Simulation summary

We ran HSE on a V_O+2F defect near the interface of Al2O3 on GaAs(001) with an As-terminated surface (1.8 Å into the amorphous Al2O3 from interface 1, the upper (001) face of GaAs terminated in arsenic, against Al2O3) (remark: one site in one model; not checked against measurements) and found that its binding energy (positive if bound) relative to 2 free F atoms (charge 0 before and after) is 11.26 eV, its binding energy (positive if bound) relative to 2 free F atoms (Fermi level at the VBM of GaAs) is 11.26 eV, its binding energy (positive if bound) relative to 2 free F atoms (Fermi level at mid-gap of GaAs) is 11.26 eV and its binding energy (positive if bound) relative to 2 free F atoms (Fermi level at the CBM of GaAs) is 11.26 eV.
When an O vacancy with added 2 F near the interface of monoclinic HfO2(001) on amorphous SiO2 (0.8 Å into the monoclinic HfO2 from interface 2) is calculated with r²SCAN (remark: one site in one model; a lower state of another sort isn't counted; not checked against measurements), the binding energy (positive if bound) relative to 2 free F atoms (Fermi level at the VBM of monoclinic HfO2) is 6.99 eV and the binding energy (positive if bound) relative to 2 free F atoms (Fermi level at mid-gap of monoclinic HfO2) is 11.58 eV.
When an N vacancy with added 2 F near the interface of pseudomorphic Al0.25Ga0.75N on GaN(0001) (1.6 Å into the GaN from interface 1, the Ga face, (0001), of GaN against Al0.25Ga0.75N) is calculated with HSE (remark: one site in one model; not checked against measurements), the binding energy (positive if bound) relative to 2 free F atoms (charge +1 before and after) is 8.13 eV, the binding energy (positive if bound) relative to 2 free F atoms (Fermi level at the VBM of GaN) is 7.22 eV, the binding energy (positive if bound) relative to 2 free F atoms (Fermi level at mid-gap of GaN) is 8.13 eV and the binding energy (positive if bound) relative to 2 free F atoms (Fermi level at the CBM of GaN) is 7.93 eV.
We ran r²SCAN on an O vacancy with added 2 F near the interface of amorphous ZrO2 on amorphous Al2O3 (0.1 Å into the amorphous Al2O3 from interface 1) (remark: one site in one model; the defect moves or rebonds away from this site; includes a wider rearrangement of the stack; its depth differs with its charge; not checked against measurements) and found that its binding energy (positive if bound) relative to 2 free F atoms (charge +1 before and after) is 8.28 eV.
When O-deficient site (V_O) with 2 F added, close to the a-HfO2/a-Al2O3 interface (0.1 Å from interface 1 on the amorphous Al2O3 side) is calculated with HISS (remark: one site in one model; the defect moves or rebonds away from this site; a lower structure may be missing; includes a wider rearrangement of the stack; its depth differs with its charge; not checked against measurements), the binding energy (positive if bound) relative to 2 free F atoms (charge +2 before and after) is 6.09 eV, the binding energy (positive if bound) relative to 2 free F atoms (Fermi level at the VBM of amorphous HfO2) is 6.09 eV and the binding energy (positive if bound) relative to 2 free F atoms (Fermi level at mid-gap of amorphous HfO2) is 8.72 eV.
We ran r²SCAN on an N vacancy with added 2 F near the interface of SiO2 on GaN(1-100) (0.5 Å into the GaN from interface 1) (remark: one site in one model; the defect moves or rebonds away from this site; includes a wider rearrangement of the stack; not checked against measurements) and found that its binding energy (positive if bound) relative to 2 free F atoms (Fermi level at the VBM of GaN) is 8.08 eV.
When a near-interface O vacancy holding 2 F atoms at SiO2 on (11-20)-oriented 4H-SiC (0.6 Å from interface 1 on the amorphous SiO2 side) is calculated with HSE (remark: one site in one model; includes a wider rearrangement of the stack; its rebonding leaves an atom further out short of a bond; not checked against measurements), the binding energy (positive if bound) relative to 2 free F atoms (charge +1 before and after) is 8.06 eV.
We ran HSE on an N vacancy with 2 F atoms added near the interface between Al2O3 and Al0.25Ga0.75N(0001) (1.5 Å into the Al0.25Ga0.75N from its (0001) gallium-face interface with Al2O3 (interface 1)) (remark: one site in one model; includes a wider rearrangement of the stack; not checked against measurements) and found that its binding energy (positive if bound) relative to 2 free F atoms (charge 0 before and after) is 9.03 eV.
When an N vacancy with 2 F atoms added near the interface between HfO2 and GaN(0001) (1.5 Å into the GaN from its (0001) gallium-face interface with HfO2 (interface 1)) is calculated with r²SCAN (remark: one site in one model; the defect moves or rebonds away from this site; includes a wider rearrangement of the stack; not checked against measurements), the binding energy (positive if bound) relative to 2 free F atoms (charge +1 before and after) is 8.99 eV, the binding energy (positive if bound) relative to 2 free F atoms (Fermi level at the VBM of GaN) is 6.84 eV, the binding energy (positive if bound) relative to 2 free F atoms (Fermi level at mid-gap of GaN) is 8.99 eV and the binding energy (positive if bound) relative to 2 free F atoms (Fermi level at the CBM of GaN) is 8.99 eV.